First-principles data

SiC2N4 in Pn-3m, B substituting for C, 1 in 8; RPBE; cell spin magnetic moment: 0.979 μB; maximum local spin moment: 0.352 μB
graphite (C) in P6_3/mmc, freestanding sheet, 2L; r2SCAN+rVV10 (remark: without LO-TO splitting); maximum zone-center phonon frequency (no LO-TO splitting): 1605 cm^-1